Crystal, Space group, Case, Functional, Remark, Result
In3S4, Fd-3m, -, HSE12s, -, density of states within about 0.4 eV of the Fermi level 0.298 states/eV per atom
hexagonal Ni₄YB, "P6/mmm, #191", (0001) in-plane biaxial strain of +1%, LDA, -, density of states within about 0.4 eV of the Fermi level 0.607 states/eV per atom
orthorhombic PtCo₂PdGe₂, "Amm2, #38", at p = 4.5 GPa, r2SCAN, -, density of states within about 0.4 eV of the Fermi level 0.429 states/eV per atom; largest spin moment on one atom 1.700 μB
CrZn3, I4/mmm, spins alternating (100) planes, PBEsol, -, density of states within about 0.4 eV of the Fermi level 0.738 states/eV per atom; largest spin moment on one atom 2.728 μB; energy relative to the ferromagnetic start 150.8 meV per Cr atom
TiMo15, Pm-3m, -, HSE06, doubtful, density of states within about 0.4 eV of the Fermi level 0.398 states/eV per atom
orthorhombic CoCdF₅, "Immm, #71", "collinear AFM, moments changing sign from one (001) plane to the next", LDA, -, density of states within about 0.4 eV of the Fermi level 0.573 states/eV per atom; largest spin moment on one atom 2.891 μB
CoAu3In3Sn, Pmm2, spins alternating (100) planes, optPBE-vdW, -, density of states within about 0.4 eV of the Fermi level 0.571 states/eV per atom; largest spin moment on one atom 0.000 μB
tetragonal Al₂CuAgIr₂, "P4mm, #99", -, LDA, -, density of states within about 0.4 eV of the Fermi level 0.534 states/eV per atom
epsilon1-Cu₃Ge, "Pmmn, #59", -, SCAN, -, density of states within about 0.4 eV of the Fermi level 0.262 states/eV per atom
MgVN2, R-3m, spins alternating (11-20) planes, PBEsol, -, density of states within about 0.4 eV of the Fermi level 0.486 states/eV per atom; largest spin moment on one atom 0.000 μB; energy relative to the ferromagnetic start 0.03 meV per V atom
hexagonal Co₆HfGe₆, "P6/mmm, #191", -, HSE06, -, density of states within about 0.4 eV of the Fermi level 0.325 states/eV per atom
Rb2CoF4, I4/mmm, spins ferromagnetic, LDA, -, density of states within about 0.4 eV of the Fermi level 0.530 states/eV per atom; spin polarisation near the Fermi level -97.96 %; largest spin moment on one atom 2.649 μB
hexagonal Ta₅BSn₃, "P6₃/mcm, #193", keeping the Zr₅BSn₃ lattice, PBEsol, -, density of states within about 0.4 eV of the Fermi level 0.645 states/eV per atom
rhombohedral LaB₂C, "R3̄m, #166", -, PBEsol, -, density of states within about 0.4 eV of the Fermi level 0.303 states/eV per atom; shear modulus (Hill average) 102.9 GPa; Young's modulus (Hill average) 250.7 GPa; elastic constant C11 336.2 GPa; elastic constant C12 66.94 GPa; elastic constant C13 73.14 GPa
AgAuGa2Te8, P-1, -, OFR2, -, density of states within about 0.4 eV of the Fermi level 0.445 states/eV per atom
trigonal AuGe₄, "P3₁21, #152", -, r2SCAN, -, density of states within about 0.4 eV of the Fermi level 0.426 states/eV per atom
CrWB4, P6/mmm, -, r2SCAN+SOC, -, "density of states within about 0.4 eV of the Fermi level 0.354 states/eV per atom; largest spin moment on one atom 2.222 μB; largest orbital moment on one atom, in size 0.004 μB"
trigonal ReWS₂Te₂, "P3̄m1, #164", -, HSE06+D3(BJ), -, density of states within about 0.4 eV of the Fermi level 0.312 states/eV per atom
tetragonal NbCrCN, "P4/mmm, #123", (001) in-plane biaxial strain of +2.4%, TPSS, -, density of states within about 0.4 eV of the Fermi level 0.364 states/eV per atom; largest spin moment on one atom 2.582 μB
orthorhombic In₇P₃AsSb₃, "Imm2, #44", -, r2SCAN, -, density of states within about 0.4 eV of the Fermi level 0.451 states/eV per atom
rhombohedral TiGaCr₃Se₈, "R3m, #160", parallel spin alignment, PBEsol, -, density of states within about 0.4 eV of the Fermi level 0.267 states/eV per atom; spin polarisation near the Fermi level 74.48 %; largest spin moment on one atom 2.807 μB
NbMoTi4Si2C8, Pm, -, r2SCAN+rVV10, -, density of states within about 0.4 eV of the Fermi level 0.335 states/eV per atom
C12H36Br2P4Tc, I-42m, at 2 GPa, PBEsol, -, density of states within about 0.4 eV of the Fermi level 0.060 states/eV per atom; spin polarisation near the Fermi level -69.36 %; largest spin moment on one atom 0.884 μB
Ta3NbW2C3, P3m1, P3m1 order with 12% unlike pairs, HSEsol, -, density of states within about 0.4 eV of the Fermi level 0.279 states/eV per atom